Calculated properties

Compound; Space group; Theory; Result
Fe3Pt2Ga; Immm; r2SCAN; "ρ 12.77 g/cm3; signed distance to the hull of all other phases (positive above) 40 meV per atom; atomisation energy per atom 5.03 eV atom⁻¹; Fermi-level density of states 0.50 per eV per atom"
orthorhombic ThSiC2; P212121, #19; r2SCAN; total magnetic moment per atom 0.00 μB/atom